compound  symmetry  case  theory  result
HfRb₂I₆  R3̄  -  PET-OMat-S+D3(BJ) (machine-learned potential)  mean atomic volume 41.8 Å^3/atom
CaPbO₂  Pnma  at 8 GPa  PBEsol  low-frequency dielectric constant 18.0